With r2SCAN+rVV10, we obtain for the reaction OH(surface) + 1/2 F2(g) → F(surface) + 1/2 O2(g) + 1/2 H2(g) on hydroxyl-terminated monoclinic-phase HfO2(001) carrying 7.6 bridging OH groups per nm², after 1.9 OH groups per nm² were each replaced by one F (1.05 nm² surface cell) (remark: not checked against measurements) a mean energy change of the reaction on going from zero to this coverage of -0.79 eV.
Calculations on the reaction OH(surface) + 1/2 Br2(g) → Br(surface) + 1/2 O2(g) + 1/2 H2(g) on hydroxylated α-Al2O3(0001) with 15.3 × 10¹⁴ bridging OH cm⁻², after replacing 5.1 × 10¹⁴ OH cm⁻² by Br (1.37 nm² surface cell) with HSE06//r2SCAN+rVV10 (remark: not checked against measurements; a rebuilt layer, which a real surface needn't reach) yield a mean energy change of the reaction on going from zero to this coverage of 2.43 eV.
With rev-vdW-DF2//r2SCAN+rVV10, we obtain for the reaction O(surface) + F2(g) → 2 F(surface) + 1/2 O2(g) on pristine rutile TiO2(110) after substitution of 2 F for each of 0.9 O/nm² (1.15 nm² surface cell) (remark: not checked against measurements; a rebuilt layer, which a real surface needn't reach; sensitive to the slab's thickness) a mean energy change of the reaction on going from zero to this coverage of -4.81 eV.
With rev-vdW-DF2//r2SCAN+rVV10, we obtain for the reaction HF(g) → HF(surface, split or whole) on bixbyite-type Y2O3(111) with 4.6 HF per nm² adsorbed on the clean surface (1.94 nm² surface cell) (remark: not checked against measurements; a rebuilt layer, which a real surface needn't reach) a mean energy change of the reaction on going from zero to this coverage of -2.31 eV and an average reaction energy from 3.1 per nm² to this coverage of -2.10 eV.
Calculations on the reaction F(g) → F(surface) on F-covered NiAl(110) at a coverage of 26.0 F atoms/nm², starting from the clean surface (0.92 nm² surface cell) with r2SCAN+rVV10 (remark: this method missed its lab check; a rebuilt layer, which a real surface needn't reach) yield a mean energy change of the reaction on going from zero to this coverage of -5.36 eV.
Calculations on the reaction HF(g) → HF(surface, split or whole) on bixbyite-type In2O3(111) with 0.6 HF per nm² adsorbed on the clean surface (1.78 nm² surface cell) with HSE06//r2SCAN+rVV10 (remark: not checked against measurements) yield a mean energy change of the reaction on going from zero to this coverage of -1.85 eV.
With HSE06//r2SCAN+rVV10, we obtain for the reaction O(surface) + F2(g) → 2 F(surface) + 1/2 O2(g) on reconstructed fluorinated monoclinic ZrO2(-111) surface bearing F, after replacement of 2.3 O atoms per nm² with 2 F each (1.33 nm² surface cell) (remark: not checked against measurements; a rebuilt layer, which a real surface needn't reach) a mean energy change of the reaction on going from zero to this coverage of -4.45 eV.
Calculations on the reaction HF(g) → HF(surface, split or whole) on AlN(10-10), with one OH on each top Al and one H on each top N, after adsorbing 4.3 HF per nm² (0.93 nm² surface cell) with HSE06//r2SCAN+rVV10 (remark: not checked against measurements; a rebuilt layer, which a real surface needn't reach; the starting surface has a lower form) yield a mean energy change of the reaction on going from zero to this coverage of -2.02 eV and an average reaction energy from 2.2 per nm² to this coverage of -2.17 eV.